Computed values

## Ba2Zn (I4/mmm, tetragonal)
r²SCAN+rVV10 results
colour CIELAB (L*): 78
colour CIELAB (a*): 0.00
colour CIELAB (b*): 10
colour CIELAB (C*): 10

## La2PdSi3 (P6/mmm)
DFT (r2SCAN) results
resistivity times mean free path along worst axis: 23.0 ×10⁻¹⁶ Ω m²